DFT results

[r2SCAN meta-GGA] BrCl3In4 [No. 8]: Br–neighbour distance averaged over the 5 closest atoms = 3.153 Å, Cl–neighbour distance averaged over the 5 closest atoms = 3.129 Å